## germanium, substitutional La atom
hybrid DFT (HSE06) results
La–Ge nearest-neighbour bond length for charge +1: 2.80 Å
La dopant offset from the lattice site at q = +1: 1.30 Å
La–Ge nearest-neighbour bond length for charge -1: 2.84 Å
La dopant offset from the lattice site at q = -1: 1.26 Å

## zinc-blende GeSi, La at the Si position
DD-RSH-CAM results
La–Ge nearest-neighbour bond length for charge +1: 2.80 Å
La dopant offset from the lattice site at q = +1: 1.20 Å
La–Ge nearest-neighbour bond length for charge 0: 2.81 Å
La dopant offset from the lattice site at q = 0: 1.21 Å
La–Ge nearest-neighbour bond length for charge -1: 2.82 Å
La dopant offset from the lattice site at q = -1: 1.20 Å